First-principles data

PBEsol+U predicts that triclinic V2PbP4O14 (P-1) has a largest spin moment on one atom of 1.850 μB. DFT-r2SCAN predicts that cubic Mn4CoCdO8 (F-43m) has a largest spin moment on one atom of 3.880 μB.